When an O atom (bonded to 1 In and 3 Zn at 1.87 to 2.18 Å) in non-crystalline InGaZnO$_4$ (defect-free, quenched sample 4) is calculated with HSE06 on r2SCAN geometries (remark: such values missed their lab check; a learned potential made the glass; the sign means little, as η is near 1), the quadrupole coupling C_Q of ¹⁷O is -2.44 MHz.
We ran HSE06 on r2SCAN geometries on an O atom (neighbours Ga at 1.82 Å (which has 4 O), Ga at 1.82 Å (4 O), In at 2.21 Å (6 O); 2.55 Å from the defect) at an O vacancy holding one H (charge +1; as H on metal; the missing O was bonded to 1 Ga and 2 Zn; nearest metals Zn at 1.7 Å, Zn at 1.8 Å, Ga at 2.6 Å, Zn at 3.1 Å and Ga at 3.2 Å) in amorphous 1:1:2 indium-gallium-zinc oxide (remark: such values missed their lab check; a learned potential made the glass; the sign means little, as η is near 1) and found that its quadrupole coupling C_Q of ¹⁷O is 5.49 MHz and its field-gradient asymmetry η is 0.92.
When an O atom (bonded to 2 In and 2 Zn; 3.28 Å from the defect) at an O vacancy (charge +2; the missing O was bonded to 1 Ga and 2 Zn; nearest metals Zn at 2.0 Å, Ga at 2.1 Å, Zn at 2.3 Å, In at 3.5 Å and Ga at 3.6 Å) in amorphous In-Ga-Zn oxide (In:Ga:Zn = 4:2:3) is calculated with LAK on r2SCAN geometries (remark: such values missed their lab check; a learned potential made the glass), the quadrupole coupling C_Q of ¹⁷O is -1.76 MHz.
When an O atom (bonded to 3 In and 1 Zn at 1.96 to 2.42 Å) in amorphous 2:1:1 indium-gallium-zinc oxide (defect-free, quenched sample 6) is calculated with LAK on r2SCAN geometries (remark: such values missed their lab check; a learned potential made the glass), the quadrupole coupling C_Q of ¹⁷O is 3.06 MHz.
We ran HSE06 on r2SCAN geometries on an O atom (bonded to 2 In and 2 Zn at 1.97 to 2.09 Å) in amorphous oxide of In and Zn in the atomic ratio 1:1 (defect-free, quenched sample 2) (remark: such values missed their lab check; a learned potential made the glass) and found that its quadrupole coupling C_Q of ¹⁷O is -1.31 MHz.
We ran HSE06 on r2SCAN geometries on an O atom (bonded to 1 In and 2 Ga; 3.08 Å from the defect) at an O vacancy holding one H (charge -1; as H on metal; the missing O was bonded to 2 In and 2 Ga; nearest metals Ga at 1.9 Å, Ga at 2.4 Å, In at 2.5 Å, In at 2.6 Å and In at 2.7 Å) in amorphous oxide of In and Ga in the atomic ratio 1:2 (remark: such values missed their lab check; a learned potential made the glass; metals trap two of the electrons, and in HSE06 such forms are almost never as stable as charge +1) and found that its quadrupole coupling C_Q of ¹⁷O is 4.36 MHz.
We ran HSE06 on r2SCAN geometries on an O atom (bonded to 4 Zn; to 3 Zn without the defect; 3.21 Å from the defect) at interstitial H (charge -1; as a hydroxyl; nearest metals In at 2.5 Å, Zn at 2.7 Å, Zn at 2.7 Å, Zn at 2.7 Å and Zn at 2.7 Å) in amorphous 1:1:4 indium-gallium-zinc oxide (remark: such values missed their lab check; a learned potential made the glass; metals trap two of the electrons, and in HSE06 such forms are almost never as stable as charge +1; includes a lasting rearrangement of the glass) and found that its quadrupole coupling C_Q of ¹⁷O is 2.53 MHz.
We ran HSE06 on r2SCAN geometries on an O atom (bonded to 3 Ga; 1.95 Å from the defect) at an O vacancy (charge +2; the missing O was bonded to 3 Ga; nearest metals Ga at 2.2 Å, Ga at 2.4 Å, Ga at 2.7 Å, Ga at 3.4 Å and Ga at 3.5 Å) in amorphous Ga2O3 (remark: such values missed their lab check; a learned potential made the glass) and found that its quadrupole coupling C_Q of ¹⁷O is 5.35 MHz.
We ran r²SCAN on an O atom (bonded to 2 Ga and 2 Zn; 3.08 Å from the defect) at an O vacancy (charge 0; the missing O was bonded to 1 In, 1 Ga and 1 Zn; nearest metals Ga at 1.7 Å, In at 1.8 Å, Zn at 2.5 Å, Zn at 3.3 Å and Zn at 3.5 Å) in amorphous In-Ga-Zn oxide (In:Ga:Zn = 1:3:6) (remark: such values missed their lab check; a learned potential made the glass) and found that its quadrupole coupling C_Q of ¹⁷O is -1.95 MHz and its field-gradient asymmetry η is 0.40.
We ran LAK on r2SCAN geometries on an O atom (bonded to 1 In, 1 Ga and 1 Zn; 3.00 Å from the defect) at an O vacancy holding one H (charge +1; as H on metal; the missing O was bonded to 2 In and 1 Ga; nearest metals Ga at 1.8 Å, In at 2.1 Å, In at 2.2 Å, Ga at 3.1 Å and Ga at 3.2 Å) in amorphous 1:3:2 indium-gallium-zinc oxide (remark: such values missed their lab check; a learned potential made the glass) and found that its quadrupole coupling C_Q of ¹⁷O is 4.17 MHz.
When an O atom (bonded to 2 In and 1 Zn; 3.77 Å from the defect) at an O vacancy (charge 0; the missing O was bonded to 2 In and 1 Zn; nearest metals In at 1.3 Å, In at 2.2 Å, Zn at 2.8 Å, Ga at 3.2 Å and In at 3.5 Å) in amorphous 3:1:1 indium-gallium-zinc oxide is calculated with r²SCAN (remark: such values missed their lab check; a learned potential made the glass; includes a lasting rearrangement of the glass), the quadrupole coupling C_Q of ¹⁷O is 4.34 MHz and the field-gradient asymmetry η is 0.45.
When an O atom (bonded to 2 In and 1 Ga; 3.59 Å from the defect) at interstitial H (charge +1; as a hydroxyl; nearest metals Ga at 2.3 Å, Ga at 2.3 Å, Zn at 2.4 Å, Zn at 2.5 Å and In at 2.6 Å) in amorphous 2:2:1 indium-gallium-zinc oxide is calculated with r²SCAN (remark: such values missed their lab check; a learned potential made the glass; includes a lasting rearrangement of the glass), the quadrupole coupling C_Q of ¹⁷O is 4.84 MHz and the field-gradient asymmetry η is 0.46.
When an O atom (of a hydroxyl; neighbours Ga at 2.05 Å (which has 5 O), Zn at 2.12 Å (5 O), In at 2.22 Å (5 O); H at 0.984 Å; 0.98 Å from the defect) at interstitial H (charge +1; as a hydroxyl; nearest metals Zn at 2.6 Å, Ga at 2.7 Å, Zn at 2.8 Å, Zn at 2.8 Å and In at 2.9 Å) in amorphous 5:1:6 indium-gallium-zinc oxide is calculated with r²SCAN (remark: such values missed their lab check; a learned potential made the glass), the quadrupole coupling C_Q of ¹⁷O is -5.91 MHz and the field-gradient asymmetry η is 0.61.